Calculated properties

| formula | symmetry | functional | volume [Å^3/atom] |
|---|---|---|---|
| rock salt SrTe | - | revPBE | 38.9 |
| trigonal TiNbCN | #156 | SevenNet-0 (machine-learned potential) | 10.8 |